First-principles data

formula	system	theory	mean bond length from Pb to hydroxide [Å]	mean bond length from Pb to water [Å]	mean number of hydrogen bonds donated to the outer waters	mean number of hydrogen bonds accepted from the outer waters
[Pb(OH)(H<sub>2</sub>O)<sub>4</sub>]⁺ in aqueous solution	roughly square pyramidal, singlet	B3LYP-D4/C-PCM with 12 explicit outer waters	2.284	2.663	8	5.5